DFT results

| compound | symmetry | case | functional | remark | calculated energy gap [eV] |
|---|---|---|---|---|---|
| AgClInP | P3m1 | +4.5% biaxial strain in the (10-10) plane | HSE06@PBE | - | 1.32 |
| SnSi4C5 | P3m1 | - | GW (G0W0@PBE) | - | 1.31 |
| CsK3Se6 | Cm | on the lattice of CsRb3Se6 | HSE06@PBE | doubtful: the step to a band edge, which was taken from another method's bands, may not hold here | 1.42 |
| lanarkite (O₅Pb₂S) | - | +1% biaxial strain in the (001) plane | revPBE | - | 3.16 |
| F₈MnNi₃ | P2/m | - | LDA+U | - | 2.82 |
| cubic Laves phase Mn₂Zr | - | - | revPBE | - | 0.00 |
| MgZnAl4O8 | F-43m | - | PBE0@PBE | - | 7.13 |
| Mo2S3Se | - | sheet | HSEsol | - | 2.22 |
| As₂CuInLi₂ | R3m | at 10 GPa | vdW-DF-cx | - | 0.00 |
| BrCsI₂Pb perovskite | P4/mmm | - | GGA-PBE | - | 1.29 |
| ZrTiI8 | C2 | - | HSE | - | 1.96 |
| AlB4N3As2 | Cm | at 1 GPa | rev-vdW-DF2 | - | 0.32 |